Computed values

When the reaction H2O* → OH* + H* on Mo(110) precovered with 8.0 O per nm² (1.12 nm² cell) is calculated with RPBE//rev-vdW-DF2 (remark: the barrier may be too high, as the path starts above the reactants' lowest state), the reaction barrier measured from the adsorbed reactant is 0.92 eV, the reverse activation energy relative to the separately adsorbed products is 1.52 eV and the ΔE_a,app (covered − clean), with gas-phase reference states is 0.39 eV. When OBO(ads) → BO(ads) + O(ads) on the Ru(10-15) surface is calculated with rev-vdW-DF2 (remark: this method missed its lab check), the reaction barrier measured from the adsorbed reactant is 1.10 eV.